Relaxed structures from a DFT study of Ge on Si's site at the Si core of the Frank partial of vacancy type in SiC (P63mc)

They can include metastable forms and reference structures, such as a clean host or a free molecule. Learned potentials proposed many of the starting structures, and made any amorphous part.

The defect in the dipole's cell (C360GeSi359, charge +2), relaxed in r2SCAN:
720
Lattice="15.9459 -19.0004 0.0069 16.0182 19.0004 0.1043 0 0 12.3107" pbc="T T T"
Si 19.471 -8.439 0.047
C 14.195 -6.489 0.049
C 21.251 -8.999 0.051
C 19.478 -6.549 0.069
Si 15.98 -5.932 0.066
Si 21.232 -5.876 0.071
C 16.03 -4.06 0.1
C 21.248 -4.004 0.088
C 10.71 -3.707 0.066
Si 17.791 -3.443 0.104
Si 12.548 -3.336 0.1
C 17.874 -1.565 0.141
Si 21.334 -0.946 0.122
C 8.991 2.863 0.118
C 19.483 3.428 0.139
Si 21.226 4.024 0.1
Si 16.027 4.06 0.145
C 10.689 5.602 0.115
Si 7.118 5.743 0.066
C 16.011 5.931 0.119
C 21.271 5.865 0.1
Si 12.456 6.372 0.117
Si 17.765 6.579 0.11
C 7.126 7.651 0.064
C 12.468 8.251 0.096
C 17.768 8.467 0.089
Si 10.658 8.675 0.086
Si 15.989 9.08 0.089
C 10.662 10.559 0.066
C 12.694 -1.511 0.181
Si 10.981 -0.871 0.232
Si 16.129 -0.938 0.153
C 16.13 0.93 0.184
C 21.225 0.901 0.219
Si 14.387 1.55 0.202
Si 19.472 1.564 0.17
C 14.295 3.409 0.158
Si 10.734 3.743 0.152
C 11.047 0.917 0.291
Si 9.225 1.023 0.397
Si 6.358 0.233 1.223
C 4.493 -0.356 1.347
C 7.999 -3.315 1.406
C 2.627 -2.9 1.447
Si 4.458 -2.303 1.419
Si 0.796 0.326 1.429
C 25.162 0.584 1.399
C 16.783 -16.752 1.473
C 18.617 -14.2 1.521
C 13.23 -14.036 1.505
Si 15.036 -13.484 1.516
Si 20.408 -13.519 1.548
C 15.039 -11.569 1.544
C 9.724 -11.104 1.52
Si 13.284 -10.822 1.537
C 7.944 -8.384 1.502
Si 11.513 -8.145 1.539
C 6.164 -5.671 1.477
Si 7.97 -5.22 1.462
C 30.892 -0.305 1.545
Si 27.22 0.562 1.503
C 6.35 2.285 1.479
Si 2.669 2.879 1.471
C 20.4 -11.589 1.574
Si 18.607 -10.998 1.562
C 18.597 -9.097 1.58
C 13.263 -8.932 1.556
C 23.923 -8.751 1.601
Si 16.829 -8.458 1.576
Si 22.117 -8.312 1.595
C 16.843 -6.568 1.602
C 22.115 -6.44 1.608
C 11.519 -6.265 1.556
Si 18.608 -5.942 1.611
Si 13.338 -5.832 1.59
Si 23.862 -5.722 1.601
C 18.646 -4.065 1.638
C 13.398 -3.983 1.635
C 23.839 -3.891 1.599
Si 15.18 -3.42 1.645
Si 20.395 -3.417 1.637
Si 9.817 -3.01 1.608
Si 25.512 -3.03 1.596
C 29.108 -2.935 1.573
Ge 24.235 -1.13 1.567
C 27.364 2.532 1.573
Si 29.204 3.036 1.582
Si 8.04 3.306 1.631
Si 23.874 3.783 1.565
C 8.029 5.216 1.617
C 23.922 5.624 1.599
Si 25.745 6.004 1.599
Si 9.776 6.093 1.645
Si 20.409 6.521 1.64
C 9.796 7.978 1.628
Si 7.981 8.368 1.605
C 15.124 8.422 1.633
C 20.417 8.396 1.621
Si 23.992 8.732 1.611
Si 13.328 8.938 1.63
Si 18.652 9.084 1.624
C 13.319 10.839 1.609
C 18.641 10.979 1.607
Si 11.511 11.289 1.603
Si 22.201 11.422 1.603
Si 16.857 11.635 1.605
C 11.495 13.208 1.592
C 16.841 13.557 1.586
Si 13.219 14.079 1.585
Si 18.639 14.176 1.578
Si 14.975 16.752 1.56
C 15.28 -1.554 1.691
C 20.494 -1.545 1.674
Si 13.549 -0.917 1.718
Si 18.727 -0.947 1.683
C 18.706 0.929 1.733
Si 16.95 1.565 1.723
Si 21.811 1.612 1.744
C 11.682 3.319 1.703
C 16.898 3.439 1.689
C 22.071 3.369 1.663
Si 13.409 3.989 1.693
Si 18.632 4.069 1.679
C 13.373 5.84 1.66
C 18.641 5.936 1.653
Si 15.123 6.538 1.655
C 9.952 -1.18 1.8
C 13.573 0.925 1.751
Si 11.83 1.505 1.805
C 8.767 -0.069 2.044
C 7.284 -0.558 2.61
Si 7.181 -2.507 2.9
Si 3.57 0.307 2.919
C 14.044 -16.688 3.012
Si 15.884 -16.094 3.018
C 15.913 -14.171 3.049
Si 12.385 -13.298 3.049
Si 8.846 -7.844 3.041
C 8.832 -5.947 3.019
Si 5.313 -4.943 3.008
C 5.346 -3.001 2.969
C 1.719 -0.323 2.958
Si 24.823 1.299 3.024
C 3.587 2.238 3.001
Si 5.407 2.908 3.027
Si 17.716 -13.555 3.063
C 17.716 -11.637 3.094
C 12.374 -11.39 3.072
Si 15.943 -10.968 3.088
Si 21.264 -10.889 3.121
Si 10.633 -10.566 3.062
C 15.934 -9.074 3.108
C 21.251 -8.998 3.129
C 10.598 -8.679 3.071
Si 14.178 -8.366 3.101
Si 19.472 -8.439 3.125
Si 24.797 -8.05 3.141
C 14.195 -6.489 3.126
C 19.479 -6.549 3.147
C 24.798 -6.174 3.139
Si 15.98 -5.932 3.144
Si 10.66 -5.569 3.095
Si 26.523 -5.29 3.14
C 10.71 -3.707 3.143
C 26.495 -3.347 3.134
Si 28.164 -2.348 3.108
C 28.058 -0.264 3.058
Si 29.981 0.362 3.082
C 24.646 3.072 3.13
Si 26.585 3.339 3.132
C 5.383 4.87 3.08
C 26.584 5.239 3.143
Si 7.118 5.743 3.144
Si 23.075 6.338 3.147
C 7.126 7.652 3.142
C 23.077 8.206 3.148
C 10.662 10.559 3.144
C 21.304 10.851 3.144
C 15.974 10.982 3.147
Si 14.174 11.548 3.144
Si 19.537 11.592 3.142
C 14.147 13.492 3.126
C 19.528 13.51 3.121
Si 15.93 14.187 3.121
C 15.902 16.118 3.101
Si 17.73 16.752 3.088
Si 21.233 -5.876 3.152
C 16.031 -4.06 3.178
C 21.252 -4.005 3.171
Si 17.792 -3.443 3.182
Si 12.548 -3.337 3.178
Si 22.99 -3.343 3.155
C 17.876 -1.565 3.218
C 23.137 -1.446 3.181
Si 16.13 -0.939 3.231
Si 21.365 -0.947 3.219
C 8.991 2.863 3.196
C 14.297 3.409 3.236
C 19.498 3.428 3.224
Si 10.734 3.743 3.229
Si 21.242 4.015 3.243
Si 16.029 4.06 3.225
C 10.689 5.602 3.192
C 16.011 5.931 3.197
C 21.278 5.857 3.181
Si 12.456 6.372 3.194
Si 17.766 6.578 3.19
C 12.468 8.251 3.173
C 17.768 8.466 3.167
Si 10.658 8.675 3.164
Si 21.32 8.965 3.156
Si 15.989 9.08 3.167
C 12.693 -1.512 3.259
Si 10.981 -0.871 3.309
C 16.133 0.928 3.262
C 21.393 0.909 3.333
Si 14.39 1.55 3.28
Si 19.53 1.571 3.279
C 11.046 0.917 3.368
Si 9.225 1.023 3.474
Si 6.357 0.233 4.301
C 4.493 -0.356 4.425
Si 7.969 -5.219 4.54
C 7.998 -3.315 4.484
C 2.627 -2.899 4.525
Si 4.458 -2.303 4.497
Si 0.797 0.326 4.508
C 25.345 0.423 4.528
Si 2.669 2.879 4.549
C 16.784 -16.751 4.551
C 18.618 -14.2 4.599
C 13.233 -14.036 4.583
Si 15.037 -13.484 4.593
Si 20.408 -13.519 4.626
C 15.039 -11.569 4.62
C 9.729 -11.097 4.599
Si 18.608 -10.997 4.64
Si 13.285 -10.821 4.616
C 13.263 -8.932 4.631
C 7.944 -8.383 4.58
Si 11.513 -8.145 4.616
C 11.519 -6.265 4.633
C 6.164 -5.67 4.555
C 30.895 -0.305 4.624
Si 27.264 0.518 4.615
C 6.35 2.285 4.557
Si 14.977 16.753 4.638
C 20.4 -11.589 4.652
C 18.597 -9.097 4.658
C 23.924 -8.751 4.679
Si 16.829 -8.458 4.654
Si 22.117 -8.312 4.674
C 16.844 -6.568 4.679
C 22.118 -6.441 4.687
Si 18.608 -5.941 4.689
Si 13.338 -5.832 4.667
Si 23.867 -5.727 4.684
C 18.647 -4.063 4.715
C 13.398 -3.983 4.712
C 23.85 -3.904 4.686
Si 15.181 -3.42 4.722
Si 20.395 -3.41 4.716
Si 9.817 -3.01 4.685
Si 25.505 -3 4.679
C 29.111 -2.935 4.651
Si 24.236 -1.133 4.656
C 27.377 2.521 4.658
Si 29.207 3.034 4.665
Si 8.039 3.306 4.709
Si 23.869 3.821 4.702
C 8.029 5.216 4.695
C 23.931 5.653 4.678
C 13.373 5.84 4.737
C 18.642 5.935 4.731
Si 25.751 6.014 4.695
Si 9.776 6.093 4.723
Si 15.123 6.537 4.732
Si 20.411 6.52 4.723
C 9.796 7.978 4.705
Si 7.981 8.368 4.683
C 15.124 8.422 4.71
C 20.418 8.396 4.698
Si 23.993 8.733 4.689
Si 13.328 8.938 4.708
Si 18.653 9.084 4.702
C 13.32 10.839 4.687
C 18.641 10.979 4.684
Si 11.511 11.289 4.682
Si 22.201 11.423 4.68
Si 16.857 11.635 4.682
C 11.497 13.208 4.671
C 16.84 13.557 4.663
Si 13.22 14.08 4.663
Si 18.639 14.177 4.656
C 15.28 -1.555 4.767
C 20.494 -1.539 4.751
Si 13.549 -0.917 4.795
Si 18.732 -0.949 4.761
C 13.573 0.925 4.827
C 18.73 0.923 4.805
Si 16.966 1.565 4.792
C 11.682 3.319 4.78
C 16.901 3.438 4.765
C 22.093 3.364 4.77
Si 13.409 3.989 4.77
Si 18.636 4.065 4.767
C 9.951 -1.18 4.877
Si 11.83 1.505 4.881
Si 22.209 1.527 4.966
C 8.766 -0.069 5.122
C 7.283 -0.558 5.688
C 5.345 -3 6.046
Si 7.181 -2.507 5.978
C 1.719 -0.323 6.037
Si 3.57 0.307 5.997
Si 24.501 1.277 5.975
C 14.046 -16.69 6.092
Si 15.882 -16.094 6.097
C 15.914 -14.171 6.127
Si 17.716 -13.555 6.141
Si 12.387 -13.291 6.128
Si 10.638 -10.562 6.141
C 10.599 -8.675 6.149
Si 8.846 -7.843 6.119
C 8.832 -5.946 6.096
Si 5.312 -4.942 6.086
C 3.587 2.238 6.079
Si 5.407 2.908 6.105
C 17.716 -11.637 6.171
C 12.382 -11.382 6.151
Si 15.943 -10.968 6.165
Si 21.264 -10.889 6.199
C 15.934 -9.074 6.186
C 21.251 -8.999 6.207
Si 14.177 -8.366 6.178
Si 19.472 -8.438 6.203
Si 24.799 -8.051 6.221
C 14.195 -6.489 6.203
C 19.481 -6.547 6.225
C 24.802 -6.178 6.22
Si 15.98 -5.932 6.221
Si 21.235 -5.872 6.228
Si 10.66 -5.569 6.172
Si 26.524 -5.282 6.218
C 21.255 -3.999 6.246
C 10.709 -3.707 6.221
Si 22.994 -3.328 6.221
C 26.5 -3.344 6.213
Si 28.169 -2.347 6.191
C 23.163 -1.419 6.207
C 28.091 -0.273 6.153
Si 29.984 0.357 6.17
C 24.707 3.097 6.194
Si 26.556 3.336 6.21
C 5.383 4.87 6.157
C 26.603 5.251 6.22
Si 7.118 5.743 6.221
Si 23.071 6.344 6.227
C 7.126 7.651 6.22
C 23.076 8.211 6.227
C 17.768 8.466 6.244
Si 10.659 8.675 6.242
Si 21.32 8.967 6.234
Si 15.989 9.08 6.245
C 10.664 10.558 6.222
C 21.303 10.852 6.221
C 15.974 10.982 6.225
Si 14.174 11.549 6.222
Si 19.537 11.593 6.219
C 14.147 13.493 6.205
C 19.527 13.51 6.199
Si 15.93 14.188 6.199
C 15.903 16.118 6.18
Si 17.73 16.752 6.166
C 16.031 -4.06 6.255
Si 17.792 -3.442 6.26
Si 12.548 -3.337 6.255
C 17.875 -1.564 6.294
C 12.693 -1.512 6.335
Si 16.132 -0.938 6.306
Si 21.363 -0.919 6.3
C 16.14 0.929 6.331
C 8.991 2.863 6.273
C 14.297 3.409 6.312
C 19.493 3.424 6.304
Si 10.734 3.743 6.306
Si 21.242 4.002 6.306
Si 16.029 4.059 6.302
C 10.689 5.602 6.269
C 16.011 5.93 6.273
C 21.275 5.857 6.26
Si 12.456 6.372 6.272
Si 17.766 6.577 6.267
C 12.469 8.25 6.251
Si 10.981 -0.871 6.386
C 11.046 0.917 6.445
C 21.286 0.916 6.432
Si 14.394 1.55 6.352
Si 19.548 1.556 6.366
Si 9.225 1.023 6.551
Si 6.357 0.233 7.379
C 4.493 -0.355 7.503
C 25.269 0.454 7.538
C 16.784 -16.752 7.63
C 6.164 -5.67 7.632
Si 7.97 -5.219 7.618
C 7.999 -3.315 7.561
C 2.627 -2.899 7.603
Si 4.458 -2.303 7.575
Si 0.796 0.326 7.588
C 6.35 2.285 7.635
Si 2.668 2.879 7.627
C 18.617 -14.2 7.676
C 13.233 -14.036 7.66
Si 15.035 -13.485 7.671
Si 20.407 -13.519 7.703
C 15.041 -11.569 7.699
C 20.4 -11.589 7.729
C 9.729 -11.094 7.676
Si 18.608 -10.997 7.717
Si 13.287 -10.819 7.694
C 18.597 -9.097 7.735
C 13.264 -8.93 7.71
Si 16.829 -8.458 7.732
C 7.944 -8.381 7.657
Si 11.513 -8.143 7.695
C 11.519 -6.264 7.711
Si 13.338 -5.832 7.745
C 29.113 -2.936 7.733
Si 24.235 -1.115 7.713
C 30.899 -0.306 7.707
Si 27.202 0.532 7.661
C 27.37 2.522 7.731
Si 29.196 3.031 7.74
Si 23.877 3.811 7.748
C 11.498 13.208 7.749
C 16.84 13.558 7.741
Si 13.22 14.081 7.742
Si 18.639 14.177 7.734
Si 14.977 16.753 7.718
C 23.924 -8.752 7.757
Si 22.117 -8.312 7.751
C 16.843 -6.568 7.757
C 22.118 -6.44 7.764
Si 18.608 -5.941 7.766
Si 23.866 -5.721 7.758
C 18.646 -4.065 7.792
C 13.398 -3.983 7.789
C 23.848 -3.896 7.756
Si 15.18 -3.42 7.799
Si 20.394 -3.41 7.792
Si 9.817 -3.01 7.763
Si 25.503 -2.988 7.754
C 15.278 -1.554 7.842
C 20.491 -1.544 7.827
Si 18.729 -0.941 7.836
Si 8.04 3.305 7.787
C 16.895 3.439 7.843
C 22.093 3.362 7.839
Si 13.408 3.989 7.846
Si 18.634 4.063 7.837
C 8.029 5.216 7.773
C 23.932 5.652 7.75
C 13.372 5.839 7.814
C 18.639 5.935 7.808
Si 25.755 6.014 7.764
Si 9.776 6.093 7.8
Si 15.122 6.537 7.809
Si 20.409 6.521 7.795
C 9.797 7.977 7.783
Si 7.981 8.368 7.761
C 15.124 8.422 7.787
C 20.416 8.398 7.776
Si 23.994 8.735 7.766
Si 13.328 8.938 7.785
Si 18.652 9.085 7.779
C 13.32 10.839 7.764
C 18.641 10.98 7.762
Si 11.511 11.29 7.759
Si 22.201 11.424 7.758
Si 16.857 11.636 7.76
Si 13.549 -0.917 7.871
C 13.573 0.925 7.901
C 18.699 0.927 7.885
Si 16.958 1.564 7.873
C 11.681 3.319 7.857
C 9.952 -1.18 7.955
Si 11.83 1.505 7.957
Si 22.169 1.518 8.018
C 8.767 -0.069 8.199
C 7.284 -0.558 8.766
Si 24.478 1.277 9.009
C 5.346 -3 9.124
Si 7.181 -2.507 9.056
C 1.718 -0.323 9.116
Si 3.569 0.307 9.076
C 14.041 -16.69 9.169
Si 15.878 -16.095 9.174
C 15.913 -14.172 9.205
Si 17.715 -13.555 9.219
Si 12.384 -13.292 9.203
C 17.716 -11.637 9.249
C 12.382 -11.382 9.227
Si 15.943 -10.969 9.243
Si 10.638 -10.562 9.217
C 10.599 -8.675 9.227
Si 8.846 -7.843 9.197
C 8.832 -5.946 9.175
Si 5.313 -4.942 9.164
C 28.059 -0.269 9.216
Si 29.966 0.358 9.241
C 3.587 2.238 9.157
Si 5.407 2.908 9.182
C 5.383 4.87 9.235
Si 17.73 16.752 9.245
Si 21.264 -10.889 9.277
C 15.934 -9.074 9.263
C 21.251 -8.999 9.284
Si 14.177 -8.365 9.256
Si 19.472 -8.438 9.28
Si 24.798 -8.05 9.297
C 14.194 -6.488 9.282
C 19.48 -6.548 9.302
C 24.801 -6.176 9.295
Si 15.979 -5.932 9.298
Si 21.234 -5.873 9.305
Si 10.661 -5.569 9.25
Si 26.522 -5.28 9.293
C 16.029 -4.06 9.332
C 21.252 -4.002 9.322
C 10.71 -3.707 9.298
Si 17.789 -3.443 9.335
Si 12.549 -3.336 9.333
Si 22.989 -3.327 9.291
C 26.495 -3.344 9.29
Si 28.16 -2.341 9.265
C 23.153 -1.423 9.266
C 24.697 3.095 9.262
Si 26.547 3.332 9.276
C 26.6 5.25 9.296
C 10.69 5.602 9.347
Si 7.118 5.743 9.299
C 21.273 5.86 9.334
Si 23.07 6.345 9.295
Si 12.456 6.372 9.349
Si 17.764 6.579 9.342
C 7.126 7.651 9.297
C 23.075 8.213 9.302
C 12.469 8.25 9.328
C 17.768 8.467 9.322
Si 10.659 8.675 9.319
Si 21.319 8.968 9.31
Si 15.989 9.08 9.322
C 10.663 10.558 9.299
C 21.303 10.853 9.299
C 15.974 10.983 9.303
Si 14.174 11.549 9.3
Si 19.537 11.593 9.297
C 14.147 13.493 9.283
C 19.528 13.511 9.277
Si 15.929 14.188 9.278
C 15.902 16.118 9.259
C 17.868 -1.567 9.367
C 12.694 -1.511 9.413
Si 16.127 -0.938 9.382
Si 21.355 -0.921 9.37
C 16.123 0.928 9.409
Si 14.385 1.55 9.431
Si 19.531 1.556 9.429
C 8.991 2.863 9.351
C 14.293 3.409 9.39
C 19.49 3.425 9.378
Si 10.734 3.743 9.384
Si 21.239 4.005 9.363
Si 16.025 4.06 9.376
C 16.009 5.931 9.351
Si 10.982 -0.871 9.464
C 11.048 0.917 9.522
C 21.269 0.914 9.509
Si 9.226 1.023 9.629
Si 6.358 0.233 10.456
C 7.999 -3.315 10.639
C 4.493 -0.356 10.58
C 25.254 0.456 10.607
C 16.782 -16.752 10.707
C 13.231 -14.037 10.738
Si 15.034 -13.486 10.748
C 7.944 -8.383 10.736
C 6.164 -5.67 10.71
Si 7.97 -5.219 10.696
C 2.627 -2.9 10.681
Si 4.458 -2.303 10.653
Si 0.793 0.326 10.665
Si 27.184 0.534 10.726
C 6.35 2.285 10.712
Si 2.668 2.879 10.704
C 18.617 -14.2 10.754
Si 20.407 -13.519 10.781
C 15.04 -11.57 10.776
C 20.4 -11.589 10.807
C 9.729 -11.094 10.752
Si 18.607 -10.998 10.795
Si 13.286 -10.819 10.77
C 18.597 -9.097 10.813
C 13.264 -8.93 10.788
C 23.924 -8.751 10.834
Si 16.828 -8.459 10.809
Si 22.117 -8.312 10.828
Si 11.513 -8.145 10.773
C 16.842 -6.569 10.834
C 22.117 -6.441 10.841
C 11.518 -6.265 10.79
Si 18.606 -5.943 10.843
Si 13.338 -5.832 10.823
Si 23.865 -5.723 10.832
C 23.845 -3.9 10.829
Si 9.817 -3.01 10.841
Si 25.496 -2.988 10.826
C 29.107 -2.933 10.809
Si 24.222 -1.116 10.77
C 30.886 -0.306 10.783
C 27.363 2.522 10.806
Si 29.191 3.031 10.814
Si 23.873 3.824 10.804
C 23.93 5.659 10.823
Si 25.754 6.014 10.835
Si 7.981 8.368 10.838
Si 23.994 8.732 10.843
C 13.319 10.838 10.842
C 18.641 10.98 10.839
Si 11.511 11.289 10.836
Si 22.201 11.423 10.836
Si 16.857 11.636 10.838
C 11.497 13.208 10.825
C 16.841 13.557 10.819
Si 13.218 14.081 10.819
Si 18.639 14.177 10.811
Si 14.973 16.753 10.795
C 18.642 -4.067 10.869
C 13.398 -3.983 10.868
Si 15.18 -3.42 10.877
Si 20.388 -3.416 10.865
C 15.279 -1.554 10.923
C 20.476 -1.551 10.895
Si 18.717 -0.948 10.908
C 18.677 0.922 10.948
Si 16.939 1.565 10.945
Si 8.04 3.305 10.864
C 11.681 3.319 10.935
C 16.891 3.44 10.919
C 22.086 3.373 10.906
Si 13.408 3.989 10.925
Si 18.627 4.068 10.904
C 8.03 5.216 10.85
C 13.372 5.84 10.893
C 18.638 5.938 10.884
Si 9.777 6.093 10.878
Si 15.122 6.538 10.887
Si 20.407 6.524 10.866
C 9.796 7.977 10.861
C 15.124 8.423 10.866
C 20.416 8.399 10.853
Si 13.328 8.938 10.863
Si 18.652 9.085 10.856
C 9.952 -1.179 11.033
Si 13.549 -0.917 10.951
C 13.572 0.926 10.983
Si 11.829 1.505 11.037
Si 22.16 1.532 11.059
C 8.767 -0.069 11.277
C 7.284 -0.558 11.843
Si 24.456 1.311 12.042
Si 7.181 -2.507 12.133
C 14.038 -16.689 12.245
Si 5.313 -4.943 12.241
C 5.346 -3.001 12.202
C 1.718 -0.324 12.191
Si 3.57 0.307 12.152
C 3.587 2.238 12.234
Si 15.88 -16.094 12.251
C 15.911 -14.172 12.283
Si 17.715 -13.555 12.296
Si 12.384 -13.292 12.279
C 17.715 -11.637 12.327
C 12.38 -11.383 12.305
Si 15.942 -10.969 12.32
Si 10.636 -10.565 12.295
C 15.934 -9.074 12.341
C 10.598 -8.678 12.306
Si 14.177 -8.366 12.334
Si 8.846 -7.844 12.274
C 8.832 -5.947 12.253
Si 10.661 -5.569 12.328
Si 28.156 -2.347 12.344
C 23.119 -1.43 12.301
C 28.03 -0.268 12.294
Si 29.968 0.362 12.32
Si 5.407 2.908 12.26
C 24.691 3.111 12.322
Si 26.545 3.338 12.341
C 5.383 4.87 12.313
C 15.902 16.118 12.335
Si 17.73 16.751 12.321
Si 21.264 -10.889 12.354
Si 24.797 -8.05 12.374
C 24.797 -6.175 12.373
Si 26.521 -5.288 12.368
Si 22.983 -3.333 12.358
C 26.491 -3.347 12.363
C 26.598 5.25 12.373
Si 23.072 6.338 12.373
C 23.076 8.206 12.383
Si 21.32 8.965 12.389
C 21.303 10.851 12.377
C 15.974 10.982 12.381
Si 14.174 11.549 12.377
Si 19.537 11.592 12.375
C 14.147 13.492 12.36
C 19.528 13.51 12.354
Si 15.929 14.187 12.355
